First-principles data

With HSE06, we obtain for the oxygen-aluminum pair (O_N–Al_Si) in disilicon dinitride oxide (Cmc2_1) (charge +1, spin 1/2, about C1 symmetry, nucleus: N with 2 Si at 1.76 to 1.78 Å and 1 Al at 1.90 Å, with the most spin) a p contribution to the site's PAW-sphere spin magnetisation of 0.489 electrons. Calculations on an O atom (bonded to 4 In; 2.94 Å from the defect) at an O vacancy holding one H (charge +1; as H on metal; the missing O was bonded to 4 In; nearest metals In at 2.0 Å, In at 2.5 Å, In at 2.6 Å, In at 3.4 Å and In at 4.2 Å) in In-Ga-Zn oxide (amorphous, 10:1:1 metal atomic ratio) with r2SCAN (remark: not checked against measurements; a learned potential made the glass; without the cell's charged background, about 0.2 eV higher per unit of positive charge; with the core hole its sign may differ) yield an initial-state chemical shift of the O 1s binding energy from its mean in the defect-free film of 0.17 eV and an O 1s binding energy shift in the initial-state approximation, relative to the same atom without the defect of -0.08 eV. With HSE06, we obtain for manganese on a lattice site in diamond (carbon) (charge 0, spin 1/2, about D2d symmetry, nucleus: C with 4 C at 1.54 to 1.55 Å, 2.96 Å from the atom with the most spin, mean of 8 alike) a carbon-13 contact hyperfine coupling of -1.31 MHz, a ¹³C anisotropic hyperfine parameter b (A∥ = a + 2b) of 0.83 MHz, a net spin within the atom's Voronoi cell of -0.001 electrons and a p contribution to the site's PAW-sphere spin magnetisation of -0.001 electrons. Calculations on adsorbed CH2F2 on Rh(100) with rev-vdW-DF2 (remark: this method missed its lab check on binding energies) yield a harmonic Gibbs free energy of adsorption at 10 Pa and 200 °C of 0.83 eV, a harmonic Gibbs free energy of adsorption at 10 Pa and 300 °C of 1.03 eV and a harmonic Gibbs free energy of adsorption at 10 Pa and 400 °C of 1.23 eV. Calculations on diffusion of the pair of substitutional B and a vacancy on Si sites along the (211) twin boundary in C11b WSi2 with r2SCAN (remark: not checked against measurements) yield a defect segregation energy with respect to bulk WSi2 (negative = bound) of -1.76 eV. Calculations on the aqueous cleavage of the Si-O bond of Si(OH)2F-OSi(OH)3 (a cluster model of SiO2) by acid hydrolysis with H3O⁺ (no further explicit waters, etchant at 1 mol/L, associative path) with ωB97M-V/SMD//B3LYP-D4 (remark: this method missed its lab check; with so few waters the barrier may be far off) yield a gas-phase electronic term ΔE‡_gas of the Gibbs energy of activation at 25 °C of 100.1 kJ mol⁻¹, a continuum solvation contribution to the Gibbs energy of activation at 25 °C of -7.5 kJ mol⁻¹, a zero-point energy contribution to the Gibbs free energy of activation at 25 °C of -3.0 kJ mol⁻¹, a thermal enthalpy component of the free energy barrier at 25 °C of -0.5 kJ mol⁻¹ and a contribution of the entropy of activation to ΔG‡ at 25 °C (−TΔS‡) of 3.0 kJ mol⁻¹. With ωB97M-V/SMD//B3LYP-D4 with no outer waters, we obtain for the [Hg(SO4)2(H2O)4]²⁻ anion in water (octahedral, singlet, ligand bound by 2 sulfuryl O; ligand, in any protonation state: sulfate) an IAO net charge q(Hg) of 1.49 e, an IAO ligand charge q(SO4), mean per ligand of -1.71 e, a mean IAO fragment charge per aquo ligand of -0.02 e and a net atomic charge of the most positive H from IAO population analysis of 0.418 e. Calculations on the zirconium-magnesium pair (Zr_Al–Mg_Al) in corundum (aluminum(III) oxide) (charge +1, spin 1/2, about C1 symmetry, nucleus: Zr with 6 O at 1.98 to 2.18 Å, part of the defect, 4.33 Å from the atom with the most spin) with PBEsol on HSE06 geometries (remark: the isotropic part lacks core polarization) yield a ⁹¹Zr anisotropic hyperfine coupling constant b (A∥ = a + 2b) of -0.97 MHz. Calculations on NH2 adsorbed on clean tetragonal W2N(001) (β-Mo2N type) (molecularly adsorbed at 0.68 per nm²) with rev-vdW-DF2 (remark: the surface is metastable, as it has a lower form) yield a shortest bond length between an N atom of the adsorbate and an W atom of the surface of 2.19 angstrom. Calculations on the reaction AlH(CH3)2* → AlH(CH3)* + CH3* on Al/Co-terminated CoAl(110) precovered with 6.6 CH3 per nm² (0.91 nm² cell) with RPBE//rev-vdW-DF2 (remark: the layer rearranges into a higher form than its reference, and a lower one may exist; the saddle has no imaginary mode on a rigid slab) yield a reaction barrier measured from the adsorbed reactant of 1.19 eV and an activation energy of the reverse reaction from the separately adsorbed products of 0.97 eV. Calculations on molybdenum substituting for titanium in rutile (titanium(IV) oxide) (q = 0, S = 1, near-C2h point group) with DD-PBE0 on HSE06 geometries yield a total net spin on molybdenum atoms of 1.42 electrons, a total net spin on oxygen atoms of 0.27 electrons and a total net spin on titanium atoms of 0.31 electrons. Calculations on the reaction Ti(N(CH3)2)3(Cp)* → Ti(N(CH3)2)3* + (Cp)* on Si-terminated C54-TiSi2(111) precovered with 17.6 Ti per nm² (slab cell with a surface area of 1.82 nm²) with optB88-vdW//rev-vdW-DF2 (remark: the same calculation in rev-vdW-DF2 missed its lab check on clean surfaces' barriers; the program warned about an electronic state) yield a TS energy vs. gas-phase reactant of -3.54 eV. Calculations on gas-phase Ir(Me-amd)(CO)2 + H -> Ir(CH3NC(CH2)NCH3)(CO)2 + H2 (Me-amd: N,N'-dimethylacetamidinate) with ωB97M-V//ωB97X-D3(BJ) yield an Eckart tunneling correction factor for the highest transition state at 100 °C of 5, an Eckart tunneling correction factor for the highest transition state at 200 °C of 2.6, an Eckart tunneling correction factor for the highest transition state at 300 °C of 1.9 and an Eckart tunneling correction factor for the highest transition state at 400 °C of 1.6. With HSE06, we obtain for extra O atom at an interstitial site near the amorphous ZrO2/amorphous SiO2 interface (0.8 Å from interface 1 in a-ZrO2, bonded to 2 O for q = +2 and to 3 Zr for q = -2) (remark: one site in one model; its depth differs with its charge) a M_tot (spin) for charge state +2 of 0.00 Bohr magnetons, a distance from the O atom to its nearest bonded neighbour, O, charge state +2 of 1.408 angstrom and an intrinsic atomic orbital charge, O atom, q = +2 of 0.00 e. Calculations on bromine substituting for antimony in AlGaSb2 (P-4m2) (atomically ordered alloy) with r2SCAN+rVV10 yield a N_unpaired (q = +2) of 0.0, a N_unpaired (q = +1) of 1, a N_unpaired (q = 0) of 0.0 and a m_loc(Br), q = +1, PAW-sphere projection of 0.03 Bohr magnetons. Calculations on a neutral Ru vacancy in Ru2Al3 (I4/mmm) (rich limits set by the pure elements or spontaneous vacancies, ignoring other compounds) with r2SCAN (remark: not checked against measurements) yield an energy of formation at Ru-rich chemical potentials of 2.63 eV and an energy of formation at Al-rich chemical potentials of 0.71 eV. Calculations on iridium interstitial migration in elemental tantalum (P4_2/mnm) with optB86b-vdW on r2SCAN geometries (remark: not checked against measurements) yield a solution energy at the highest saddle point, relative to bulk Ir of 2.43 eV. With r2SCAN with HSE06 band edges, we obtain for Pt on Sr's site in cubic SrTiO3 (Pm-3m) (in the growth that favours it most, with chemical potentials relative to the elements of 0 eV for Pt and -6.15 eV for Sr) (remark: not converged with the cell's size; an unsure finite-size correction; not checked against measurements) a defect formation energy ΔHD,q (q = +6, EF = EV) of -3.71 eV. Calculations on Al(C2H5)2Cl adspecies on the Al termination of RuAl(100) with detailed balance with unit sticking on rev-vdW-DF2 (remark: this method missed its lab check on binding energies) yield a log10 of the rate constant for desorption in s⁻¹ at 200 °C of -1.6 and a log10 of the rate constant for desorption in s⁻¹ at 300 °C of 1.9. With DD-r2SCAN, we obtain for N on O's site next to Sn on Hf's site in monoclinic HfO2 (P21/c) (in its lowest form at each charge) (remark: the supercell may bias an open shell's anisotropy; not checked against measurements) a strain derivative of the defect formation energy, dE_f/dε, for biaxial tension in the (001) plane, q = +2, EF at the VBM of -4 meV/% and a ∂E_form/∂ε for [100] uniaxial loading with free lateral relaxation, tensile strain positive, charge +2, Fermi energy at the VBM of 34 meV/%. With TASK, we obtain for extra H atom at an interstitial site near the amorphous Y2O3/amorphous SiO2 interface (3.8 Å from interface 1 in a-Y2O3, bonded to 1 O for q = +2 and to 3 Y for q = -1) (remark: one site in one model; its depth differs with its charge; the same calculation in HSE06 missed its lab check) an ε(+1/-1) − E_VBM, a-Y2O3 of 2.32 eV. Calculations on the reaction O-H* + O-Sn(iPr)(NMe2)2* → (O)2Sn(iPr)(NMe2)* + HNMe2 (later ligand exchange; following O-H* + Sn(iPr)(NMe2)3 → O-Sn(iPr)(NMe2)2* + HNMe2; the grafted Sn is bonded to one O of the surface) on non-crystalline SiO2 bearing 4.1 surface OH groups per nm² (A_cell = 1.45 nm²) with r2SCAN+rVV10 (remark: one patch of a glass that a learned potential made) yield a ZPE correction to the activation barrier of 0.04 eV. With r2SCAN, we obtain for iridium interstitial in amorphous SrTiO3 (+1 charge state, average over supercells) (remark: a learned potential made the glass) a Q_Bader(Ir) at the initial minimum of the migration path of 0.50 e, a net spin moment at the initial site of the migration path of 0.0 Bohr magnetons, an Ir nearest-neighbor distance before migration of 2.02 angstrom and a host strain energy at the start of the migration path of 1.71 eV. Calculations on Mn on Ga's site next to a vacancy of Ga in wurtzite GaN (P63mc) (charge -3, spin 2, about Cs symmetry, nucleus: Ga with 4 N at 1.93 to 1.96 Å, 3.27 Å from the atom with the most spin, mean of 2 alike) with PBEsol on HSE06 geometries (remark: may be spin-contaminated) yield a ⁶⁹Ga quadrupole coupling constant of -6.98 MHz and a net spin within the atom's Voronoi cell of 0.009 electrons. Calculations on the etch step (*Ge)GeCl3 + *Si-Cl → *Ge-*Si + GeCl4(g), where the two that stay were already bonded before the step (GeCl4 leaving, with a neighbour's Cl; once the site has reacted with 2 HCl) on Cl-terminated Si0.5Ge0.5(100)-(2×1) with one Cl per dimer atom (starting coordination of the Ge site: 3 Cl at 2.15, 2.15, 2.16 Å + 1 Ge at 2.49 Å, scissile bond 2.49 Å, A_cell = 1.22 nm²) with r2SCAN+rVV10 (remark: includes the strain of a crowded layer; one random arrangement of the alloy) yield a ZPE correction to the activation barrier of -0.05 eV. With rev-vdW-DF2, we obtain for a 3-atom Sn cluster on monolayer 1T-PtSe2 (lowest form found, unreacted with the surface) (remark: the same calculation in r2SCAN+rVV10 missed its lab check) a binding energy per atom relative to isolated adatoms (positive = bound) of 0.67 eV and an energy required to detach a single atom from the cluster onto the bare surface as an isolated adatom of 1.20 eV. Calculations on an O atom (bonded to 3 Zn; 3.50 Å from the defect) at an O vacancy with one H 3.7 Å away (charge -1; as H on metal; the missing O was bonded to 4 Zn; the metals nearest to the vacant site are Zn at 1.3 Å, Zn at 1.7 Å, Zn at 1.7 Å, Zn at 2.8 Å and In at 3.3 Å) in amorphous In-Zn oxide (In:Zn = 1:3) with LAK on r2SCAN geometries (remark: such values missed their lab check; a learned potential made the glass; it may ionize in a larger cell; metals trap two of the electrons, and in HSE06 such forms are almost never as stable as charge +1; includes a lasting rearrangement of the glass) yield a ¹⁷O C_Q of 4.05 MHz. With r2SCAN, we obtain for off-center substitutional C at the Al site in NiAl3 (Pnma) (Al 8d site) (remark: not checked against measurements) a formation energy above that of the most favorable C site, at the Al-rich extreme where the formation energy of a native defect falls to zero of 1.97 eV, a formation energy above that of the most favorable C site, at the Ni-rich extreme where the formation energy of a native defect falls to zero of 0.81 eV and a formation energy relative to the most stable C site, at the midpoint of the chemical potential range of 1.13 eV. With HSE06, we obtain for a carbon-vacancy complex (V_Ge–C_Ge) in diamond-cubic germanium (at the measured lattice, charge -3, spin 1/2, about Cs symmetry, nucleus: Ge with 4 Ge at 2.45 to 2.49 Å, 3.54 Å from the atom with the most spin, mean of 2 alike) a net spin within the atom's Voronoi cell of 0.043 electrons, a PAW-sphere s spin population of the atom of 0.005 electrons, a p contribution to the site's PAW-sphere spin magnetisation of 0.025 electrons and a d contribution to the site's PAW-sphere spin magnetisation of 0.001 electrons. With rev-vdW-DF2, we obtain for the reaction Si3H8* → SiH3SiH2* + SiH3* on Si-terminated PtSi(011) (axes b < a < c) precovered with 3.8 CH2CHCH2 per nm² (slab cell with a surface area of 1.58 nm²) (remark: this method missed its lab check on clean surfaces' barriers; the layer rearranges into a higher form than its reference, and a lower one may exist; a lower path, on which other bonds change too, may exist) a reaction barrier measured from the adsorbed reactant of 2.24 eV, an activation energy of the reverse reaction from the separately adsorbed products of 3.01 eV and a TS energy vs. gas-phase reactant of 1.75 eV. With HISS, we obtain for H interstitial close to the Si(001)/SiO2 interface (d = 1.2 Å into Si, interface 1, q = +1: bonded to 2 Si, q = -1: bonded to 1 Si, EF at VBM of Si, referenced to H2 molecules) (remark: one site in one model; not checked against measurements) a formation energy (q = +1) of 0.28 eV, a formation energy (q = 0) of 1.22 eV and a formation energy (q = -1) of 2.20 eV. With TASK, we obtain for N-decorated O vacancy near the interface of amorphous Al2O3 on amorphous InGaZn4O7 (z = 1.9 Å into amorphous Al2O3, with z = 0 at interface 1) (remark: one site in one model; one charge is only metastable; the glass itself may hold the carrier; includes a wider rearrangement of the stack; the same calculation in HSE06 missed its lab check) an ε(+5/+4) − E_VBM, a-InGaZn4O7 of -0.43 eV.